DFT results

We ran r2SCAN+rVV10 on HBr on W(110) precovered with 0.5 ML O in threefold hollow sites, (2×1) cell (coverage 0.88 per nm², intact) (remark: at best metastable, as a reacted form is lower in r2SCAN+rVV10) and found that its shortest bond from adsorbate Br to surface W is 3.17 Å, its shortest hydrogen bond (Br-H···O, from the adsorbate's H to the acceptor) is 2.19 Å and its largest change in Br-H bond length on adsorption is 0.016 Å.